Relaxed structures from a DFT study of Al substituting for Co at the coincidence interface of Si-terminated CoSi2(111) with N-terminated wurtzite AlN(000-1)

They can include metastable forms and reference structures, such as a clean host or a free molecule. Learned potentials proposed many of the starting structures, and made any amorphous part.

A periodic cell (Al52Co36N52Si72), relaxed in r2SCAN with the first 53 atoms held:
212
Lattice="11.2757 0 0 -5.6379 9.765 0 -1.1469 0.1713 22.6088" pbc="T T T"
Co 1.336 0.037 0.411
Co 5.09 0.062 0.425
Co 3.143 3.246 0.444
Co -0.554 3.274 0.433
Co -2.417 6.636 0.377
Co 5.113 6.554 0.401
Co 3.284 9.759 0.373
Co 6.971 3.286 0.582
Si -0.534 5.492 1.172
Si 3.195 5.456 1.185
Si 1.358 8.713 1.197
Si 5.07 2.213 1.343
Si 8.859 2.172 1.307
Si 6.989 5.485 1.274
Si 5.119 8.709 1.316
Si -2.42 8.757 1.317
Si 1.305 2.182 1.351
N 0.176 6.709 19.482
N 4.488 2.232 19.63
N 7.559 2.936 19.614
N -0.649 3.712 19.625
N 2.351 4.533 19.625
N 5.415 5.24 19.62
N -2.798 5.924 19.609
N 3.19 7.514 19.621
N -2.012 8.928 19.637
N 0.988 9.7 19.614
N 9.715 0.719 19.677
N 1.488 1.466 19.693
N -5.023 8.213 19.681
Al 6.229 1.706 20.177
Al 4.09 4 20.186
Al 7.144 4.7 20.184
Al -1.04 5.482 20.207
Al 1.856 6.281 20.202
Al -0.272 8.388 20.196
Al 3.259 0.918 20.273
Al -1.973 2.517 20.271
Al 1.117 3.248 20.291
Al 4.889 6.96 20.266
Al -3.301 7.631 20.295
Al 2.716 9.279 20.291
Al 0.179 0.21 20.4
Si 0.177 4.501 22.486
Si -5.459 7.832 22.547
Si 2.111 7.807 22.468
Si -1.71 7.852 22.473
Si -1.66 1.294 22.553
Si 2.057 1.276 22.568
Si 5.848 1.311 22.583
Si 3.943 4.515 22.59
Si -3.594 4.557 22.588
Co 0.189 6.721 22.59
Si 1.34 6.531 2.709
Si 3.24 9.764 2.748
Si 5.081 0.025 2.772
Si -0.542 3.234 2.775
Si 3.193 3.232 2.8
Si 6.966 3.249 2.849
Si -2.426 6.547 2.752
Si 5.089 6.522 2.758
Si -4.309 9.774 2.786
Co -0.513 5.433 3.437
Co 3.171 5.429 3.474
Co 6.969 5.452 3.531
Co 1.344 8.688 3.455
Co 1.322 2.145 3.63
Co 8.868 2.137 3.564
Co 5.068 2.151 3.63
Co -2.436 8.712 3.581
Co 5.097 8.681 3.583
Si -2.408 4.343 4.222
Si -0.532 7.604 4.231
Si 6.978 1.064 4.348
Si 1.326 4.322 4.335
Si 5.063 4.362 4.279
Si 3.202 7.592 4.307
Si -0.555 1.052 4.418
Si -4.305 7.613 4.357
Si 3.192 1.076 4.457
Si -0.507 5.405 5.723
Si 8.864 2.076 5.813
Si 3.13 5.392 5.799
Si 6.957 5.441 5.777
Si 1.357 8.678 5.766
Si 1.311 2.068 5.888
Si 5.057 2.122 5.891
Si -2.447 8.708 5.867
Si 5.076 8.675 5.876
Co -2.402 4.314 6.491
Co -0.502 7.579 6.491
Co 5.057 4.375 6.585
Co 3.163 7.547 6.595
Co 7.032 1.045 6.749
Co 1.283 4.254 6.728
Co -4.282 7.59 6.733
Co -0.585 1.016 6.842
Co 3.153 1.035 6.934
Si 6.989 3.278 7.057
Si -2.359 6.472 7.07
Si -0.627 3.209 7.227
Si 5.042 6.518 7.177
Si 3.223 3.253 7.337
Si -0.532 9.71 7.264
Si 1.272 6.487 7.395
Si 3.187 9.561 7.558
Si -4.352 9.643 7.71
Co 1.185 2.111 8.377
Si -0.806 7.563 8.748
Si 5.289 3.769 8.755
Si -2.286 4.212 8.819
Si 0.652 4.462 8.914
Si 3.091 7.211 8.887
Si 6.943 0.572 8.978
Si -4.666 7.457 8.992
Si -0.782 0.852 9.107
Co 7.248 2.83 9.225
Co 4.952 5.904 9.325
Co -2.723 6.369 9.264
Co 3.622 2.4 9.401
Co -1.031 9.727 9.441
Co 1.053 6.555 9.768
Co -4.848 9.51 10.139
Si 6.959 4.967 10.17
Co 2.756 9.075 10.191
Si 8.949 2.036 10.301
Si -0.947 5.657 10.336
Si 5.585 1.866 10.367
Si 1.704 3.093 10.405
Si -2.917 8.208 10.433
Si 3.702 4.408 10.454
Si 4.797 7.821 10.513
Si 0.473 8.565 10.53
Si 2.848 0.776 10.579
N 9.236 2.449 12.045
N 7.076 4.846 12.036
N 6.087 1.811 12.137
N 1.11 3.202 12.118
N -1.086 5.467 12.118
N 0.229 0.27 12.218
N 4.047 4.128 12.232
N 4.953 7.194 12.218
N -3.135 7.832 12.22
N 1.923 6.277 12.269
N -0.124 8.55 12.255
N 2.769 9.312 12.253
N 3.172 0.997 12.354
Al 7.48 3.051 12.618
Al -0.676 3.683 12.638
Al 9.768 0.693 12.724
Al 5.36 5.395 12.704
Al -2.834 6.028 12.67
Al 6.74 0.097 12.816
Al 4.415 2.341 12.824
Al 2.299 4.584 12.807
Al 0.249 6.754 12.759
Al 3.15 7.564 12.771
Al -4.935 8.355 12.782
Al 1.436 1.473 12.865
Al -1.865 9.054 12.859
N 9.743 0.76 14.644
N 7.542 3.019 14.552
N -0.681 3.727 14.552
N 5.387 5.295 14.616
N -2.852 6 14.579
N 1.475 1.513 14.732
N 4.497 2.29 14.696
N 2.33 4.496 14.686
N 0.159 6.761 14.661
N 3.225 7.535 14.685
N -4.979 8.272 14.68
N -1.955 9.025 14.717
N 1.051 9.815 14.692
Al -1.993 2.498 15.2
Al 7.118 4.766 15.2
Al -1.125 5.48 15.185
Al 1.921 6.273 15.214
Al 4.963 7.042 15.247
Al 2.799 9.288 15.247
Al 0.182 0.247 15.283
Al 3.212 1.01 15.292
Al 6.245 1.79 15.253
Al 1.036 3.253 15.275
Al 4.079 4.048 15.258
Al -3.265 7.748 15.254
Al -0.229 8.521 15.259
N 6.244 1.753 17.146
N -1.984 2.488 17.112
N 7.126 4.735 17.108
N -1.122 5.46 17.075
N 1.927 6.257 17.105
N 4.958 7.01 17.149
N -3.285 7.723 17.148
N -0.256 8.502 17.131
N 2.782 9.273 17.146
N 0.181 0.231 17.18
N 3.209 0.982 17.18
N 1.05 3.241 17.163
N 4.086 4.015 17.153
Al 0.18 6.731 17.629
Al 4.502 2.249 17.734
Al 7.564 2.981 17.718
Al -0.681 3.73 17.728
Al 2.342 4.519 17.725
Al 5.399 5.262 17.723
Al -2.831 5.972 17.712
Al 3.212 7.516 17.717
Al -1.993 8.978 17.737
Al 1.039 9.743 17.72
Al 9.724 0.736 17.767
Al 1.474 1.483 17.783
Al -5.017 8.245 17.773

A periodic cell (Al53Co35N52Si72), relaxed in r2SCAN with the first 53 atoms held:
212
Lattice="11.2757 0 0 -5.6379 9.765 0 -1.1469 0.1713 22.6088" pbc="T T T"
Co 1.336 0.037 0.411
Co 5.09 0.062 0.425
Co 3.143 3.246 0.444
Co -0.554 3.274 0.433
Co -2.417 6.636 0.377
Co 5.113 6.554 0.401
Co 3.284 9.759 0.373
Co 6.971 3.286 0.582
Si -0.534 5.492 1.172
Si 3.195 5.456 1.185
Si 1.358 8.713 1.197
Si 5.07 2.213 1.343
Si 8.859 2.172 1.307
Si 6.989 5.485 1.274
Si 5.119 8.709 1.316
Si -2.42 8.757 1.317
Si 1.305 2.182 1.351
N 0.176 6.709 19.482
N 4.488 2.232 19.63
N 7.559 2.936 19.614
N -0.649 3.712 19.625
N 2.351 4.533 19.625
N 5.415 5.24 19.62
N -2.798 5.924 19.609
N 3.19 7.514 19.621
N -2.012 8.928 19.637
N 0.988 9.7 19.614
N 9.715 0.719 19.677
N 1.488 1.466 19.693
N -5.023 8.213 19.681
Al 6.229 1.706 20.177
Al 4.09 4 20.186
Al 7.144 4.7 20.184
Al -1.04 5.482 20.207
Al 1.856 6.281 20.202
Al -0.272 8.388 20.196
Al 3.259 0.918 20.273
Al -1.973 2.517 20.271
Al 1.117 3.248 20.291
Al 4.889 6.96 20.266
Al -3.301 7.631 20.295
Al 2.716 9.279 20.291
Al 0.179 0.21 20.4
Si 0.177 4.501 22.486
Si -5.459 7.832 22.547
Si 2.111 7.807 22.468
Si -1.71 7.852 22.473
Si -1.66 1.294 22.553
Si 2.057 1.276 22.568
Si 5.848 1.311 22.583
Si 3.943 4.515 22.59
Si -3.594 4.557 22.588
Co 0.189 6.721 22.59
Si -2.41 6.566 2.736
Si 1.36 6.561 2.708
Si 5.104 6.561 2.748
Si 3.238 9.784 2.744
Si 1.348 0.026 2.782
Si 5.105 0.043 2.763
Si -0.522 3.26 2.779
Si 3.212 3.262 2.796
Si 6.971 3.273 2.842
Co -0.496 5.479 3.432
Co 3.209 5.471 3.442
Co 6.976 5.485 3.522
Co 1.346 8.715 3.486
Co 1.347 2.16 3.63
Co 5.089 2.171 3.647
Co 8.872 2.158 3.563
Co -2.398 8.717 3.561
Co 5.103 8.727 3.584
Si -2.39 4.379 4.144
Si 1.357 4.362 4.278
Si 5.08 4.392 4.274
Si -4.3 7.646 4.315
Si -0.508 7.624 4.3
Si 3.219 7.625 4.306
Si -0.539 1.108 4.409
Si 3.213 1.092 4.434
Si 7.003 1.093 4.365
Si -0.47 5.476 5.721
Si 3.211 5.465 5.729
Si 8.879 2.146 5.826
Si 6.952 5.516 5.767
Si -2.386 8.685 5.765
Si 1.385 8.71 5.792
Si 1.36 2.121 5.918
Si 5.1 2.175 5.895
Si 5.084 8.762 5.866
Co -2.407 4.382 6.371
Co 1.394 4.36 6.586
Co 5.07 4.406 6.609
Co 3.191 7.625 6.619
Co -0.482 7.619 6.683
Co -4.285 7.711 6.678
Co -0.578 1.138 6.862
Co 7.084 1.099 6.887
Co 3.22 0.969 6.953
Si -0.546 3.388 7.111
Si 7.02 3.353 7.087
Si -2.414 6.438 7.115
Si 5.068 6.569 7.141
Si -0.395 9.801 7.226
Si 3.209 3.226 7.278
Si 1.399 6.446 7.386
Si 3.27 9.641 7.569
Si -4.453 9.792 7.63
Al -2.261 8.759 8.394
Si -2.418 4.296 8.7
Si 5.183 3.755 8.786
Si 1.465 4.21 8.874
Si 3.218 7.31 8.883
Si -4.585 7.352 8.894
Si -0.351 7.165 8.951
Si 7.129 0.655 9.143
Si -0.687 0.929 9.123
Co 7.162 2.888 9.252
Co -0.544 3.199 9.318
Co 5.035 5.909 9.275
Co 3.406 2.493 9.417
Co -2.524 6.505 9.372
Co 1.633 6.159 10.123
Co 3.248 9.302 10.105
Si 6.996 4.983 10.19
Si 5.488 1.845 10.32
Si 8.967 2.193 10.335
Si -0.77 5.248 10.312
Si 1.178 2.343 10.413
Si 3.534 4.536 10.369
Si 0.763 8.476 10.416
Co -5.008 9.521 10.419
Si 2.913 0.696 10.58
Si 4.931 7.689 10.571
Si -3.215 8.141 10.672
N 6.035 1.788 12.115
N 9.168 2.411 12.132
N 3.956 4.112 12.144
N 7.053 4.822 12.055
N -1.061 5.396 12.12
N -0.1 8.518 12.075
N 1.068 3.048 12.151
N 1.893 6.218 12.209
N 2.757 9.27 12.225
N 4.918 7.111 12.27
N 0.19 0.193 12.381
N 3.187 0.929 12.365
N -3.196 7.763 12.394
Al 7.43 3.015 12.632
Al -0.697 3.601 12.665
Al 5.311 5.319 12.704
Al -2.819 5.947 12.691
Al 0.212 6.719 12.715
Al 9.718 0.666 12.764
Al 4.369 2.325 12.791
Al 2.227 4.484 12.769
Al 3.125 7.522 12.77
Al -1.84 9 12.847
Al 1.076 9.842 12.769
Al 1.453 1.381 12.94
Al -5.001 8.275 12.901
N 7.507 2.987 14.566
N -0.697 3.683 14.582
N 5.354 5.243 14.617
N -2.857 5.944 14.601
N 0.147 6.739 14.62
N 9.711 0.725 14.679
N 4.469 2.267 14.674
N 2.293 4.46 14.66
N 3.188 7.493 14.675
N -1.947 8.984 14.711
N 1.024 9.779 14.652
N 1.474 1.456 14.787
N -5.013 8.215 14.763
Al 6.216 1.759 15.239
Al -2.022 2.469 15.214
Al 7.094 4.729 15.21
Al -1.13 5.441 15.188
Al 1.893 6.232 15.215
Al 2.768 9.254 15.247
Al 0.154 0.208 15.314
Al 3.216 0.97 15.303
Al 1.018 3.21 15.285
Al 4.045 4.01 15.256
Al 4.925 6.987 15.267
Al -3.267 7.704 15.257
Al -0.234 8.488 15.262
N 6.231 1.729 17.136
N -1.999 2.472 17.123
N 7.111 4.718 17.116
N -1.123 5.444 17.077
N 1.913 6.233 17.1
N -0.259 8.48 17.129
N 2.765 9.25 17.144
N 0.166 0.211 17.202
N 3.21 0.957 17.187
N 1.043 3.22 17.17
N 4.07 3.991 17.15
N 4.935 6.982 17.161
N -3.288 7.703 17.152
Al 0.171 6.712 17.636
Al 4.494 2.23 17.738
Al 7.55 2.964 17.719
Al -0.689 3.713 17.73
Al 2.33 4.498 17.731
Al 5.385 5.239 17.728
Al -2.837 5.954 17.713
Al 3.195 7.497 17.723
Al -1.997 8.956 17.743
Al 1.028 9.727 17.724
Al 9.71 0.72 17.77
Al 1.469 1.461 17.786
Al -5.026 8.222 17.772

A periodic cell (Al53Co35N52Si72), relaxed in r2SCAN with the first 53 atoms held:
212
Lattice="11.2757 0 0 -5.6379 9.765 0 -1.1469 0.1713 22.6088" pbc="T T T"
Co 1.336 0.037 0.411
Co 5.09 0.062 0.425
Co 3.143 3.246 0.444
Co -0.554 3.274 0.433
Co -2.417 6.636 0.377
Co 5.113 6.554 0.401
Co 3.284 9.759 0.373
Co 6.971 3.286 0.582
Si -0.534 5.492 1.172
Si 3.195 5.456 1.185
Si 1.358 8.713 1.197
Si 5.07 2.213 1.343
Si 8.859 2.172 1.307
Si 6.989 5.485 1.274
Si 5.119 8.709 1.316
Si -2.42 8.757 1.317
Si 1.305 2.182 1.351
N 0.176 6.709 19.482
N 4.488 2.232 19.63
N 7.559 2.936 19.614
N -0.649 3.712 19.625
N 2.351 4.533 19.625
N 5.415 5.24 19.62
N -2.798 5.924 19.609
N 3.19 7.514 19.621
N -2.012 8.928 19.637
N 0.988 9.7 19.614
N 9.715 0.719 19.677
N 1.488 1.466 19.693
N -5.023 8.213 19.681
Al 6.229 1.706 20.177
Al 4.09 4 20.186
Al 7.144 4.7 20.184
Al -1.04 5.482 20.207
Al 1.856 6.281 20.202
Al -0.272 8.388 20.196
Al 3.259 0.918 20.273
Al -1.973 2.517 20.271
Al 1.117 3.248 20.291
Al 4.889 6.96 20.266
Al -3.301 7.631 20.295
Al 2.716 9.279 20.291
Al 0.179 0.21 20.4
Si 0.177 4.501 22.486
Si -5.459 7.832 22.547
Si 2.111 7.807 22.468
Si -1.71 7.852 22.473
Si -1.66 1.294 22.553
Si 2.057 1.276 22.568
Si 5.848 1.311 22.583
Si 3.943 4.515 22.59
Si -3.594 4.557 22.588
Co 0.189 6.721 22.59
Si 1.344 6.548 2.704
Si 5.099 6.545 2.749
Si -2.449 6.553 2.747
Si 3.232 9.775 2.746
Si 1.327 0.023 2.779
Si 5.074 0.031 2.774
Si -0.552 3.25 2.765
Si 3.199 3.25 2.792
Si 6.961 3.23 2.851
Co -0.529 5.46 3.406
Co 3.205 5.458 3.44
Co 6.944 5.427 3.52
Co 1.335 8.7 3.454
Co 8.871 2.138 3.588
Co 1.313 2.167 3.61
Co 5.056 2.152 3.649
Co -2.453 8.72 3.578
Co 5.099 8.713 3.587
Si -2.414 4.359 4.185
Si 1.329 4.38 4.23
Si -0.547 7.622 4.223
Si 5.054 4.351 4.305
Si -4.321 7.587 4.311
Si 3.201 7.615 4.291
Si -0.544 1.075 4.424
Si 3.167 1.082 4.443
Si 6.974 1.074 4.366
Si -0.548 5.472 5.683
Si 3.19 5.454 5.724
Si 6.918 5.368 5.769
Si 1.331 8.688 5.761
Si 5.043 2.095 5.92
Si 8.888 2.075 5.862
Si 1.301 2.176 5.851
Si -2.505 8.7 5.866
Si 5.069 8.716 5.883
Co -2.411 4.323 6.443
Co 1.331 4.437 6.517
Co -0.566 7.626 6.486
Co -4.344 7.477 6.611
Co 3.188 7.597 6.581
Co 5 4.285 6.707
Co 7.029 1.036 6.777
Co 3.058 1.044 6.933
Co -0.524 1.077 6.97
Si -0.537 3.346 7.139
Si 7.004 3.259 7.099
Si -2.403 6.469 7.09
Si 5.016 6.479 7.174
Si 3.107 3.269 7.293
Si 1.254 6.614 7.299
Si -0.585 9.718 7.287
Si -4.392 9.392 7.571
Si 3.189 9.597 7.564
Al 1.445 1.672 8.67
Si -2.347 4.098 8.737
Si 1.183 4.609 8.714
Si 3.129 7.182 8.847
Si -0.809 7.479 8.782
Si 5.301 3.701 8.869
Si -4.578 7.243 8.944
Si 6.885 0.524 8.993
Si 10.374 0.615 9.297
Co 7.208 2.729 9.258
Co 4.911 5.799 9.307
Co -2.616 6.218 9.299
Co -0.347 3.095 9.36
Co -1.067 9.692 9.473
Co 1.123 6.595 9.732
Co -4.755 9.303 10.004
Co 2.805 9.036 10.134
Si 7.013 4.908 10.186
Si -0.788 5.363 10.277
Si 5.506 1.81 10.4
Si 9.058 2.231 10.368
Si -2.858 8.138 10.401
Si 3.692 4.241 10.497
Si 4.854 7.724 10.476
Si 0.454 8.541 10.542
Si 2.927 0.877 10.559
Si 1.564 3.126 10.6
N 7.091 4.815 12.049
N -1.032 5.43 12.105
N 0.255 0.248 12.216
N 6.078 1.784 12.161
N 9.219 2.442 12.15
N 4.975 7.158 12.202
N -3.097 7.804 12.205
N 2.785 9.287 12.233
N 3.183 1.005 12.343
N 1.132 3.215 12.314
N 4.057 4.077 12.267
N 1.957 6.245 12.27
N -0.104 8.529 12.263
Al -2.785 5.999 12.639
Al 9.781 0.668 12.723
Al 7.47 3.023 12.659
Al -0.679 3.673 12.703
Al 5.379 5.366 12.706
Al 0.271 6.719 12.747
Al 3.173 7.546 12.759
Al -4.908 8.328 12.758
Al -1.85 9.04 12.842
Al 1.127 9.839 12.821
Al 1.45 1.441 12.908
Al 4.432 2.313 12.885
Al 2.335 4.584 12.892
N 9.755 0.741 14.649
N 7.537 3.003 14.583
N -0.679 3.716 14.606
N 5.397 5.277 14.619
N -2.833 5.983 14.567
N 4.503 2.271 14.738
N 2.354 4.496 14.748
N 0.176 6.747 14.659
N 3.24 7.523 14.681
N -4.966 8.251 14.667
N -1.946 9.018 14.705
N 1.066 9.8 14.696
N 1.488 1.487 14.764
Al -1.99 2.48 15.213
Al 7.133 4.758 15.204
Al -1.115 5.472 15.197
Al 1.933 6.275 15.234
Al 4.976 7.028 15.243
Al -3.252 7.731 15.241
Al 0.189 0.221 15.288
Al 3.22 0.988 15.319
Al 6.255 1.77 15.274
Al 1.046 3.239 15.292
Al 4.099 4.037 15.291
Al -0.22 8.507 15.252
Al 2.813 9.273 15.25
N -1.981 2.477 17.123
N 7.134 4.731 17.113
N -1.116 5.458 17.085
N 1.933 6.258 17.119
N 4.965 7.003 17.147
N -3.279 7.716 17.14
N -0.252 8.496 17.127
N 2.788 9.264 17.149
N 0.184 0.219 17.185
N 3.216 0.97 17.197
N 6.25 1.741 17.161
N 1.057 3.232 17.177
N 4.099 4.008 17.174
Al 0.184 6.728 17.632
Al 4.508 2.24 17.742
Al 7.569 2.975 17.721
Al -0.678 3.724 17.729
Al 2.347 4.514 17.728
Al 5.409 5.258 17.728
Al -2.826 5.968 17.714
Al 3.22 7.511 17.721
Al -1.988 8.967 17.74
Al 1.044 9.733 17.722
Al 9.729 0.728 17.77
Al 1.477 1.473 17.787
Al -5.01 8.236 17.773

A periodic cell (Al52Co36N52Si72), relaxed in r2SCAN with the first 53 atoms held:
212
Lattice="11.2757 0 0 -5.6379 9.765 0 -1.1469 0.1713 22.6088" pbc="T T T"
Co 1.336 0.037 0.411
Co 5.09 0.062 0.425
Co 3.143 3.246 0.444
Co -0.554 3.274 0.433
Co -2.417 6.636 0.377
Co 5.113 6.554 0.401
Co 3.284 9.759 0.373
Co 6.971 3.286 0.582
Si -0.534 5.492 1.172
Si 3.195 5.456 1.185
Si 1.358 8.713 1.197
Si 5.07 2.213 1.343
Si 8.859 2.172 1.307
Si 6.989 5.485 1.274
Si 5.119 8.709 1.316
Si -2.42 8.757 1.317
Si 1.305 2.182 1.351
N 0.176 6.709 19.482
N 4.488 2.232 19.63
N 7.559 2.936 19.614
N -0.649 3.712 19.625
N 2.351 4.533 19.625
N 5.415 5.24 19.62
N -2.798 5.924 19.609
N 3.19 7.514 19.621
N -2.012 8.928 19.637
N 0.988 9.7 19.614
N 9.715 0.719 19.677
N 1.488 1.466 19.693
N -5.023 8.213 19.681
Al 6.229 1.706 20.177
Al 4.09 4 20.186
Al 7.144 4.7 20.184
Al -1.04 5.482 20.207
Al 1.856 6.281 20.202
Al -0.272 8.388 20.196
Al 3.259 0.918 20.273
Al -1.973 2.517 20.271
Al 1.117 3.248 20.291
Al 4.889 6.96 20.266
Al -3.301 7.631 20.295
Al 2.716 9.279 20.291
Al 0.179 0.21 20.4
Si 0.177 4.501 22.486
Si -5.459 7.832 22.547
Si 2.111 7.807 22.468
Si -1.71 7.852 22.473
Si -1.66 1.294 22.553
Si 2.057 1.276 22.568
Si 5.848 1.311 22.583
Si 3.943 4.515 22.59
Si -3.594 4.557 22.588
Co 0.189 6.721 22.59
Si -2.452 6.557 2.748
Si 1.348 6.552 2.706
Si 5.103 6.554 2.749
Si 1.335 0.024 2.779
Si 5.076 0.032 2.778
Si -0.543 3.245 2.768
Si 3.208 3.251 2.793
Si 3.243 9.774 2.753
Si 6.962 3.241 2.856
Co -0.529 5.461 3.394
Co 3.213 5.466 3.438
Co 6.939 5.445 3.542
Co 1.341 8.704 3.458
Co 8.879 2.138 3.588
Co 1.331 2.164 3.606
Co 5.067 2.153 3.65
Co -2.448 8.714 3.577
Co 5.111 8.713 3.601
Si -2.41 4.362 4.173
Si 1.338 4.374 4.216
Si -0.543 7.622 4.229
Si 5.051 4.348 4.327
Si 3.211 7.622 4.304
Si -0.524 1.083 4.434
Si 6.982 1.076 4.377
Si -4.31 7.605 4.367
Si 3.182 1.076 4.467
Si -0.542 5.45 5.666
Si 3.189 5.471 5.725
Si 6.902 5.404 5.797
Si 1.351 8.69 5.773
Si 5.046 2.099 5.925
Si 8.902 2.073 5.866
Si 1.339 2.163 5.875
Si -2.468 8.689 5.863
Si 5.115 8.731 5.907
Co -2.429 4.327 6.418
Co 1.343 4.442 6.473
Co -0.53 7.591 6.489
Co 3.211 7.62 6.598
Co 4.962 4.294 6.724
Co -4.306 7.535 6.729
Co 7.051 1.035 6.791
Co 3.141 1.015 6.905
Co -0.473 1.108 6.918
Si 6.993 3.264 7.09
Si -0.542 3.36 7.145
Si -2.364 6.453 7.081
Si 5.023 6.492 7.206
Si 1.284 6.588 7.339
Si -0.536 9.686 7.293
Si 3.035 3.198 7.401
Si 3.263 9.634 7.588
Si -4.363 9.536 7.701
Si -2.403 4.13 8.729
Si 1.162 4.503 8.661
Si -0.782 7.439 8.782
Co 1.474 1.656 8.885
Si 5.262 3.687 8.862
Si 3.116 7.261 8.871
Si 6.949 0.534 9.021
Si 6.618 7.289 8.993
Si -0.719 0.861 9.188
Co 7.167 2.742 9.253
Co 4.867 5.773 9.328
Co -2.678 6.277 9.278
Co -0.464 3.164 9.382
Co -0.989 9.637 9.476
Co 1.123 6.502 9.727
Co 3.07 9.229 10.118
Si 6.973 4.917 10.186
Co -4.98 9.252 10.196
Si -0.851 5.359 10.273
Si 2.923 0.874 10.408
Si 5.485 1.801 10.399
Si 8.999 2.192 10.365
Si -2.917 8.18 10.4
Si 1.566 3.125 10.531
Si 3.691 4.18 10.543
Si 0.536 8.479 10.515
Si 4.832 7.594 10.568
N 9.193 2.436 12.148
N 7.071 4.819 12.05
N -1.069 5.438 12.104
N 0.232 0.234 12.232
N 3.159 1.015 12.247
N 6.07 1.779 12.159
N -3.12 7.813 12.195
N -0.091 8.523 12.226
N 2.791 9.285 12.223
N 1.101 3.206 12.256
N 4.054 4.067 12.305
N 1.936 6.24 12.266
N 4.936 7.109 12.284
Al -2.809 6.007 12.643
Al 9.77 0.673 12.733
Al 7.454 3.025 12.662
Al -0.7 3.67 12.677
Al 0.247 6.712 12.739
Al 5.367 5.336 12.753
Al 3.142 7.539 12.793
Al -4.937 8.316 12.771
Al -1.859 9.059 12.794
Al 1.123 9.84 12.81
Al 1.442 1.439 12.867
Al 4.41 2.294 12.868
Al 2.307 4.566 12.871
N 7.525 3.004 14.586
N -0.69 3.714 14.591
N -2.848 5.985 14.568
N 9.743 0.742 14.657
N 1.484 1.486 14.736
N 4.489 2.259 14.726
N 2.335 4.49 14.736
N 5.389 5.267 14.652
N 0.161 6.746 14.652
N 3.219 7.523 14.699
N -4.977 8.246 14.676
N -1.952 9.023 14.67
N 1.059 9.797 14.685
Al -1.998 2.482 15.21
Al 7.125 4.755 15.216
Al -1.126 5.469 15.189
Al 1.915 6.266 15.234
Al -3.257 7.735 15.233
Al -0.232 8.508 15.239
Al 0.184 0.223 15.279
Al 3.208 0.983 15.309
Al 6.243 1.766 15.267
Al 1.033 3.232 15.28
Al 4.081 4.025 15.285
Al 4.964 7.025 15.251
Al 2.801 9.276 15.258
N -1.986 2.477 17.122
N 7.131 4.73 17.121
N -1.121 5.456 17.081
N 1.925 6.253 17.119
N -3.281 7.718 17.136
N -0.26 8.496 17.118
N 0.181 0.22 17.18
N 3.208 0.966 17.19
N 6.243 1.74 17.156
N 1.05 3.227 17.169
N 4.089 4.002 17.172
N 4.957 7.002 17.153
N 2.781 9.265 17.154
Al 0.176 6.727 17.63
Al 4.502 2.237 17.739
Al 7.564 2.973 17.72
Al -0.682 3.723 17.726
Al 2.339 4.51 17.726
Al 5.401 5.255 17.726
Al -2.829 5.968 17.713
Al 3.212 7.509 17.721
Al -1.993 8.967 17.739
Al 1.036 9.733 17.721
Al 9.725 0.729 17.767
Al 1.472 1.472 17.785
Al -5.014 8.236 17.77
